Computed values

Y5Pt2Ag (Fmmm), aluminum-for-platinum substitution (Al_Pt), on 1 of 8 sublattice sites by r²SCAN -> density of states within about 0.4 eV of the Fermi energy 0.995 states/eV per atom
Pd9AuSn2 (P4/mmm), neutral Pd vacancy (site 2 of 4), 24-atom cell by HSE12s -> density of states within about 0.4 eV of the Fermi energy 0.460 states/eV per atom